First-principles data

crystal; symmetry; system; theory; result
Si2CO6; C2, No. 5; +0.5% (001) biaxial strain; HSE06; calculated lowest direct bandgap 8.296 eV
C6H4Br2S; P21/c, No. 14; at 1 gigapascals; HSE06+D3; "calculated lowest direct bandgap 3.529 eV; reciprocal of the direction-averaged inverse hole effective mass 2.058 mₑ"